{"formula": "a-GeS₂", "case": "reaction Ge-S + HF → Ge-F + H-S of one molecule with one Ge-S bond, at one 2.23 Å bond picked as typical, with the attacked Ge bonded to 4 S, and the leaving S to 2 Ge at an angle of 109° to the bond, in the product", "xc": "r2SCAN+rVV10", "remark": "a learned potential made the glass", "Ge(attacked)–S(leaving) distance [angstrom]": 3.04, "Ge–F_mol distance at the attacked Ge [angstrom]": 1.76, "interatomic distance between the reacting molecule's F and the migrating H [angstrom]": 3.91, "distance between the leaving-group sulfur and the transferring hydrogen [angstrom]": 1.35}